{"formula": "Ba2Sr2Tl", "sg": "I4/mmm", "xc": "r2SCAN", "volume per atom [Å³ per atom]": 52}
{"formula": "Sc2Cd6SnC", "sg": "R3m, #160", "xc": "PBEsol", "formation energy from the elements [eV atom⁻¹]": -0.2}
{"formula": "YPdSi", "sg": "Pnma", "xc": "a learned potential, quasi-harmonic to first order, on a structure that the potential relaxed and DFT didn't", "orientationally averaged coefficient of linear thermal expansion α at 300 K from a machine-learned interatomic potential [ppm/K]": 10.5, "average linear CTE (300–1000 K, MLIP) [ppm/K]": 10.9, "average Grüneisen parameter at 300 K from a machine-learning potential": 1.83, "thermal pressure coefficient at 300 K from a machine-learning potential [MPa/K]": 3.83, "a-axis CTE at 300 K (MLIP) [ppm/K]": 14.1, "linear thermal expansion coefficient along the b axis at 300 K from a machine-learned potential [ppm/K]": 7.4}
{"formula": "KTlCl4", "sg": "I41/a, #88", "xc": "optB86b-vdW", "density [g/cm3]": 3.54, "energy relative to the most stable decomposition products [meV atom⁻¹]": -3}
{"formula": "FePd3H", "sg": "Pm-3m, #221", "xc": "r2SCAN", "volume per atom [Å³ per atom]": 12}
{"formula": "Hf3CON", "sg": "Imm2, #44", "xc": "PBE", "magnetization M [Bohr magnetons per atom]": 0.0}
{"formula": "Sr4Ga3GeN2", "sg": "Pm, #6", "xc": "r2SCAN+rVV10", "density [g/cm3]": 4.69, "energy relative to the most stable decomposition products [meV atom⁻¹]": 24, "cohesive energy [eV atom⁻¹]": 3.81, "DOS at E_F [per eV per atom]": 0.40}
{"formula": "CaWO4", "sg": "I41/a", "xc": "r2SCAN with spin-orbit coupling", "valence-band-edge spin splitting calculated with r²SCAN [meV]": 0.000, "r2SCAN Rashba coefficient α_R at the valence band maximum [eV Å]": 0.00, "r2SCAN spin splitting at the conduction band minimum [meV]": 0.000, "Rashba parameter at the conduction band minimum (r2SCAN) [eV Å]": 0.00, "valley splitting Δ_v of the valence band edge at the r²SCAN level [meV]": 0.000}
{"formula": "MgAuAs", "sg": "Cmcm, #63", "xc": "HSE06", "volume per atom [Å³ per atom]": 25}
{"formula": "CsAc2CuSeS3", "sg": "Cmcm, #63", "xc": "r2SCAN", "volume per atom [Å³ per atom]": 30}
{"formula": "Ac2BiPo", "sg": "P4/mmm, #123", "case": "wavelength: 633, thickness: 10", "xc": "r2SCAN, from the optical spectrum", "Drude plasma frequency [eV]": 3.75}
{"formula": "MoNiB", "sg": "Pnma, #62", "xc": "a learned potential, Reuss's bound at 300 K, on a structure that the potential relaxed and DFT didn't", "MLIP-predicted bulk modulus (Reuss average) at 300 K [GPa]": 290}
{"formula": "In2TeSe2", "sg": "Cm, #8", "xc": "HSE06", "calculated minimum direct energy gap [eV]": 1.11}
{"formula": "RuZn3", "sg": "P63/mmc, #194", "xc": "r2SCAN", "magnetization M [Bohr magnetons per atom]": 0.0}
{"formula": "calcite-type ScBO3", "xc": "G0W0@r2SCAN", "lowest direct E_g^QP (G0W0 from r2SCAN) [eV]": 7.59, "E_g,dir − E_g (G0W0 on r2SCAN) [eV]": 0.00}
{"formula": "La2PI", "sg": "R-3m", "xc": "PBEsol with the coupling to phonons", "Sommerfeld coefficient [mJ/(mol K²)]": 5.35}